Calculated properties

isolated neutral Rb–Hg diatomic system, lowest state found, E(AB) − E(A) − E(B) by scalar-relativistic PBE0 (remark: not checked against measurements) -> interaction energy (2.4 Å apart) 2.285 eV, interaction energy (2.6 Å apart) 1.259 eV, interaction energy (2.8 Å apart) 0.659 eV, interaction energy (3 Å apart) 0.312 eV, interaction energy (3.25 Å apart) 0.082 eV, interaction energy (3.5 Å apart) -0.023 eV
isolated system of two neutral scandium atoms, lowest state found, E(AB) − E(A) − E(B) by scalar-relativistic MP2 (remark: not checked against measurements) -> interaction energy (1.2 Å apart) 33.85 eV, interaction energy (1.3 Å apart) 22.00 eV, interaction energy (1.5 Å apart) 8.649 eV, interaction energy (1.6 Å apart) 5.012 eV, interaction energy (1.8 Å apart) 1.207 eV, interaction energy (2 Å apart) -0.055 eV